DFT results

r2SCAN+rVV10 run on NO on a Si(100)-(2×1) slab whose dimer atoms each carry one H, not dissociated, surface concentration 0.85E14 cm-2 (remark: at best metastable, as a reacted form is lower in r2SCAN+rVV10) finished: shortest nonbonded distance from adsorbate N to surface Si = 3.11 Å, largest change in N-O bond length on adsorption = 0.003 Å
r2SCAN+rVV10 run on benzotriazole adsorbed on amorphous SiO2 with 4.1 F per nm², not dissociated, surface concentration 0.69E14 cm-2 (remark: one small patch, and a learned potential made the glass; the surface is metastable, as it has a lower form) finished: shortest nonbonded distance from adsorbate N to surface Si = 2.88 Å, largest change in N-N bond length on adsorption = -0.011 Å